Calculated properties

defect chalcopyrite CdGa$_{2}$Se$_{4}$ (I$\bar{4}$) by HSE06 under pressure (with r2SCAN+rVV10's cells and pressures) => dE_g/d ln V of the lowest direct gap (HSE06) -1.93 eV
RbMgIBr$_{2}$ (P4/mbm) by HSE06 under pressure (with r2SCAN's cells and pressures) => dE_g/d ln V of the lowest direct gap (HSE06) -4.36 eV
Ba$_{2}$ScGaTe$_{5}$ (Cmc2$_{1}$) by HSE06 under pressure (with r2SCAN+rVV10's cells and pressures) => dE_g/d ln V of the lowest direct gap (HSE06) 1.88 eV
Ba$_{2}$OI$_{2}$ (Ibam) by HSE06 under pressure (with r2SCAN+rVV10's cells and pressures) => dE_g/d ln V of the lowest direct gap (HSE06) 3.01 eV